Simulation summary

We ran r2SCAN on a thin film exposing the (001) face of BiAlO3 (thickness ≈ 10 Å, indices referred to the ordered cell, La substituted for the outermost Bi) and found that its VBM depth below vacuum is 5.65 eV.

We ran PBEsol on a thin film exposing the (001) face of LiCaAs (thickness ~8 Å, Sr replacing the outermost Ca atoms) and found that its VBM depth below vacuum is 2.17 eV.

When the (110) surface of SrPS4 (space group P-1) (10.8 Å film) is calculated with HSE06, the VBM depth below vacuum is 6.66 eV.

When a sheet of PH4Br (space group P4/nmm) (3 layers) is calculated with PBEsol+D3(BJ), the VBM depth below vacuum is 6.58 eV.

When RaAs2O6(11-20) (space group P-31m) (9.9 Å thick film) is calculated with rMS-RPBEl, the VBM depth below vacuum is 6.61 eV.

We ran HISS on BeZn3Se4(11-20) (space group R3m) (5.8 Å thick film) and found that its VBM depth below vacuum is 6.71 eV.

When the (100) surface of Ga2Al3P5 (space group C2) (8.6 Å film) is calculated with PBEsol+D3(BJ), the VBM depth below vacuum is 5.06 eV.

We ran HSE12s on ordered Cd0.6Zn0.4Se0.4Te0.6(1 0 0) (space group Imm2) (6.5 Å thick film) and found that its VBM depth below vacuum is 5.72 eV.